aqueous-phase Si–N bond cleavage by H2O in the silicon nitride model cluster Si(OH)$_3$-NHSiH$_3$, associative mechanism, in pure water, 3 extra water molecules treated explicitly; LC-ωPBE-D3(BJ)/SMD//B3LYP-D4 (remark: this method missed its lab check; in ωB97M-V/SMD it lies below a neighboring minimum, so is no barrier from that side); free energy of the second transition state (Si–N bond breaking) relative to the isolated reactants at 25 °C: 25.8 kJ mol⁻¹
the aqueous cleavage of the Si-O bond of Si(OSiH3)(OH)2-OSiH3 (a cluster model of SiO2) by water (helped by acetic acid), 3 further explicit waters, etchant at 1 mol/L, associative path; LC-ωPBE-D3(BJ)/SMD//B3LYP-D4 (remark: this method missed its lab check; in ωB97M-V/SMD it lies below a neighboring minimum, so is no barrier from that side); ΔG‡(TS2, H transfer) measured from the separated reactants at 25 °C: 74.8 kJ mol⁻¹; Gibbs free energy of TS3 (H transfer) relative to the separated reactants at 25 °C: 72.1 kJ mol⁻¹; ΔG‡ of TS4 (Si–O bond scission) measured from the separated reactants at 25 °C: 77.6 kJ mol⁻¹
the aqueous cleavage of the Si-O bond of Si(OSiH3)2F-OSiH3 (a cluster model of SiO2) by H3PO4 with H3O⁺, 3 further explicit waters, etchant at 1 mol/L, its parts already together, associative path; PBE0-D3(BJ)/SMD//B3LYP-D4 (remark: this method missed its lab check; in ωB97M-V/SMD it lies below a neighboring minimum, so is no barrier from that side); ΔG‡(TS2, H transfer) measured from the separated reactants at 25 °C: 52.9 kJ mol⁻¹
aqueous In(OH)F(H$_2$O)-OIn(OH)$_2$(H$_2$O) + F⁻ reaction (In–O cleavage, In$_2$O$_3$ cluster model), 3 extra explicit H2O, [etchant] = 1 M, incoming ligand coordinates to the metal first; ωB97M-V/C-PCM//B3LYP-D4 (remark: this method missed its lab check; in ωB97M-V/SMD it lies below a neighboring minimum, so is no barrier from that side; includes the metal's uptake of water; the metal may hold too few waters; forms with a further bridge, which can be much lower, were left out); free energy of the second transition state (In–O bond breaking) relative to the isolated reactants at 25 °C: -61.3 kJ mol⁻¹
Si-O bond breaking (Zr silicate cluster: Si(OH)$_3$-OZr(OH)$_3$, etching species: OH⁻, solvent: water), 3 added explicit waters, c(etchant) = 1 mol/L, along the associative path; ωB97M-V/C-PCM//B3LYP-D4 (remark: this method missed its lab check; in ωB97M-V/SMD it lies below a neighboring minimum, so is no barrier from that side; includes the metal's uptake of water; the metal may hold too few waters; forms with a further bridge, which can be much lower, were left out); ΔG‡(TS2, H transfer) measured from the separated reactants at 25 °C: -32.2 kJ mol⁻¹
silicon–nitrogen bond rupture by H2O in a cluster model of polysilazane or hydrogen-rich nitride, SiH$_3$-NHSiH$_3$, with assistance from H$_3$PO$_4$(aq), 3 added explicit waters, c(etchant) = 1 mol/L, along the associative path; ωB97M-V/C-PCM//B3LYP-D4 (remark: this method missed its lab check; in ωB97M-V/SMD it lies below a neighboring minimum, so is no barrier from that side); ΔG(separated reactants → TS2) for Si–N bond cleavage with transfer of hydrogen at 25 °C: 25.2 kJ mol⁻¹
aqueous Si(SiH$_3$)$_2$(OH)-GeH$_3$ + F⁻ reaction (Si–Ge cleavage, SiGe cluster model), 3 added explicit waters, c(etchant) = 1 mol/L, along the associative path; ωB97M-V/SMD//B3LYP-D4 (remark: this method missed its lab check; no saddle was found, so a constrained structure stands in for it); free energy of the second transition state (Si–Ge bond breaking) relative to the isolated reactants at 25 °C: 54.9 kJ mol⁻¹
the aqueous cleavage of the Si-O bond of SiF2-O in the ring SiF2O(SiH2O)2 (a cluster model of strained SiO2) by HF with H3O⁺, 3 further explicit waters, etchant at 1 mol/L, its parts already together, associative path; PBE0-D3(BJ)/SMD//B3LYP-D4 (remark: this method missed its lab check; in ωB97M-V/SMD it lies below a neighboring minimum, so is no barrier from that side); ΔG‡(TS2, H transfer) measured from the separated reactants at 25 °C: 40.5 kJ mol⁻¹; ΔG(TS3, Si–O cleavage) vs. separated reactants at 25 °C: 40.3 kJ mol⁻¹
aqueous Ga-P scission with OH⁻ as the etching species (Ga(OH)$_2$(H$_2$O)-PH$_2$ cluster for GaP), 6 additional explicit water molecules, 1 M etchant, hydrolysis; r²SCAN-D4/SMD//B3LYP-D4 (remark: this method missed its lab check; in ωB97M-V/SMD it lies below a neighboring minimum, so is no barrier from that side; includes the metal's uptake of water; the metal may hold too few waters); ΔG‡(TS2, H transfer) measured from the separated reactants at 25 °C: 2.4 kJ mol⁻¹
Si–O bond cleavage in Si(OH)$_3$-OGe(OH)$_3$, a cluster model of oxidized SiGe, via acidic hydrolysis with H$_3$O⁺ in aqueous solution, 3 added explicit waters, c(etchant) = 1 mol/L, along the associative path; LC-ωPBE-D3(BJ)/SMD//B3LYP-D4 (remark: this method missed its lab check; in ωB97M-V/SMD it lies below a neighboring minimum, so is no barrier from that side; probably too high, as the hydronium must stay beside the bond); ΔG‡(TS2, H transfer) measured from the separated reactants at 25 °C: 72.5 kJ mol⁻¹; ΔG(TS3, Si–O cleavage) vs. separated reactants at 25 °C: 86.2 kJ mol⁻¹
aqueous cleavage of the Si-N bond of SiF3-NHSiH3 (a cluster model of silicon nitride) by acetic acid, 3 added explicit waters, c(etchant) = 1 mol/L, along the associative path; ωB97M-V/SMD//B3LYP-D4 (remark: this method missed its lab check; in ωB97M-V/SMD it lies below a neighboring minimum, so is no barrier from that side); ΔG‡(TS2, H transfer) measured from the separated reactants at 25 °C: 13.0 kJ mol⁻¹; Gibbs free energy of TS3 (H transfer) relative to the separated reactants at 25 °C: 17.3 kJ mol⁻¹
H$_3$PO$_4$-assisted hydrolysis of the Ge–Ge bond in the germanium cluster model GeH$_2$(GeH$_3$)-GeH$_3$ in aqueous solution, 3 extra explicit H2O, [etchant] = 1 M, direct route, no adduct; LC-ωPBE-D3(BJ)/SMD//B3LYP-D4 (remark: this method missed its lab check; in ωB97M-V/SMD it lies below a neighboring minimum, so is no barrier from that side); ΔG‡(TS2, H transfer) measured from the separated reactants at 25 °C: 163.9 kJ mol⁻¹
rupture of the Si–Si bond in Si(SiH$_3$)(OH)$_2$-SiH$_3$ (a cluster representing silicon) by hydrolysis in aqueous medium with NH$_3$ as promoter, 3 added explicit waters, c(etchant) = 1 mol/L, along the associative path; ωB97M-V/SMD//B3LYP-D4 (remark: this method missed its lab check; in ωB97M-V/SMD it lies below a neighboring minimum, so is no barrier from that side); Gibbs free energy of TS2 (Si–Si cleavage and H transfer) relative to the separated reactants at 25 °C: 41.3 kJ mol⁻¹
rupture of the Si–Si bond in Si(SiH$_3$)$_2$(OH)-SiH$_3$ (a cluster representing silicon) by hydrolysis in aqueous medium with NH$_3$ as promoter, 3 added explicit waters, c(etchant) = 1 mol/L, along the associative path; ωB97M-V/SMD//B3LYP-D4 (remark: this method missed its lab check; no saddle was found, so a constrained structure stands in for it); Gibbs free energy ΔG at 25 °C of the second transition state, in which the Si–Si bond breaks, referenced to infinitely separated reactants: 73.0 kJ mol⁻¹
Si–O scission (cluster: Si(CH$_3$)(OH)$_2$-OH, model for: low-k SiCOH, etchant: aq. HF with H$_3$O⁺), 3 extra explicit H2O, [preassociated etchant] = 1 M, associative mechanism; LC-ωPBE-D3(BJ)/SMD//B3LYP-D4 (remark: this method missed its lab check; in ωB97M-V/SMD it lies below a neighboring minimum, so is no barrier from that side); free energy of the second transition state (Si–O bond breaking) relative to the isolated reactants at 25 °C: 27.8 kJ mol⁻¹
aqueous-phase Si–Br bond breaking by F⁻ attack on a Si(SiH$_3$)$_3$–Br cluster representing silicon after halogen etching, 3 added explicit waters, c(etchant) = 1 mol/L, along the associative path; r²SCAN-D4/SMD//B3LYP-D4 (remark: this method missed its lab check; no saddle was found, so a constrained structure stands in for it); free energy of the second transition state (Si–Br bond breaking) relative to the isolated reactants at 25 °C: 11.1 kJ mol⁻¹